B2 VRu, substitutional W impurity at the vanadium site (W_V), substituted fraction x = 1/16 / r²SCAN / energy of substitution 1.15 eV
CdSnPAs (I212121), substitutional Si impurity at the As site (Si_As), substituted fraction x = 1/10 / optB88-vdW (remark: doubtful) / energy of substitution 1.41 eV
Sc3Cu2Zn3 (P-62m), Al substituting for Zn, 1 in 9 / HSE06 / energy of substitution -0.37 eV
Cd5ZnS2Te4 (P1), substitutional P impurity at the Te site (P_Te) (site 3 of 4), substituted fraction x = 1/8 / HSE06 (remark: doubtful: it includes the strain energy of another functional's geometry) / energy of substitution 1.95 eV